[r2SCAN] rhombohedral barium carbonate (BaCO3) (No. 167): modulus of elasticity in shear = 11 GPa, Young modulus = 31 GPa
[r2SCAN] PdTe (R3m): modulus of elasticity in shear = 31 GPa, Young modulus = 83 GPa
[r2SCAN+U] orthorhombic copper diarsenate (Cu2As2O7) (No. 43): modulus of elasticity in shear = 39 GPa, Young modulus = 104 GPa
[r2SCAN] orthorhombic La2Fe4AlSi3 (No. 38): modulus of elasticity in shear = 51 GPa, Young modulus = 129 GPa
[r2SCAN] orthorhombic TaMn2B4 (No. 71): modulus of elasticity in shear = 217 GPa, Young modulus = 511 GPa
[PBEsol] Cr23C6-type Co20Al3B6: modulus of elasticity in shear = 122 GPa, Young modulus = 316 GPa
[r2SCAN+U] triclinic Tm4FeVO10 (No. 1): modulus of elasticity in shear = 84 GPa, Young modulus = 214 GPa
[r2SCAN+U] cubic Mn3Cr2Ge3O12 (No. 230): modulus of elasticity in shear = 68 GPa, Young modulus = 177 GPa
[r2SCAN] monoclinic CuNiF8 (No. 13): modulus of elasticity in shear = 16 GPa, Young modulus = 41 GPa
[r2SCAN] monoclinic MgBe2H6 (No. 14): modulus of elasticity in shear = 19 GPa, Young modulus = 42 GPa
[r2SCAN+D4] cubic Li2CdGe (No. 216): modulus of elasticity in shear = 35 GPa, Young modulus = 85 GPa
[r2SCAN+U] orthorhombic TiRuO4 (No. 31): modulus of elasticity in shear = 110 GPa, Young modulus = 288 GPa
[PBEsol] HfNbFe3Al (R3m): modulus of elasticity in shear = 103 GPa, Young modulus = 262 GPa
[r2SCAN+U] NaFe4In5Mo6O32 (P1): modulus of elasticity in shear = 40 GPa, Young modulus = 108 GPa
[r2SCAN] cubic Co7Ni (No. 225): modulus of elasticity in shear = 92 GPa, Young modulus = 240 GPa
[r2SCAN] orthorhombic Mn2C (No. 60): modulus of elasticity in shear = 93 GPa, Young modulus = 233 GPa